DFT results

Ru4Zn2SnGe in P4/mmm, Mg replacing Sn, 1/4 substitution
functional: HSE06 hybrid DFT
density of states N(E) averaged over approximately EF ± 0.4 eV: 0.781 states/eV per atom

LaPtI, S substituting for I in a sheet, 1 in 8
functional: r²SCAN+D3(BJ)
remark: doubtful
work function: 4.87 eV

H6AsNO4 in I-42d
functional: r2SCAN meta-GGA
length of lattice vector a: 7.583 angstrom
c: 7.799 angstrom
observed: a = 7.694 Å (298 K)

Sr2Cu in I4/mcm
functional: r2SCAN meta-GGA
mean atomic volume: 35.5 Å³/atom

Ti3Co3Pt2Al2 in C2/m
functional: r2SCAN meta-GGA
average nearest-neighbor distance around Pt (CN = 13): 2.782 angstrom

TiVMoCo in P4mm
functional: HSE06 hybrid DFT
calculated VBM–CBM gap: 0.00 eV

Ni2Se3 (10-11) in R-3c, slab thickness = 5.0 Å
functional: DFT-LDA
work function: 5.41 eV

V4WRu (101) in P4/mmm, slab thickness = 11.3 Å
functional: vdW-DF3-opt1
density of states N(E) averaged over approximately EF ± 0.2 eV: 0.879 states/eV per atom

YRuPdSi2 in I-4m2, Pb replacing Si, 1/10 substitution
functional: r2SCAN meta-GGA
density of states N(E) averaged over approximately EF ± 0.4 eV: 0.445 states/eV per atom

Ba2ScTiO6 in Fm-3m, neutral O vacancy, supercell size: 30 atoms, reference: pure elements
functional: HSE06 hybrid DFT
remark: doubtful: it includes the strain energy of another functional's geometry
formation energy: -1.24 eV

Ti4Al5 in I4/mmm, neutral Al vacancy (next to 6 Al and 6 Ti), 27-atom host supercell, Al-rich regime
functional: DFT (PBEsol)
formation energy: 2.16 eV

YNbN2 in P63/mmc, (11-20) surface, 7.9 Å film
functional: MS1
remark: doubtful: it includes the strain energy of another functional's geometry
γ_surf: 2.30 J m⁻²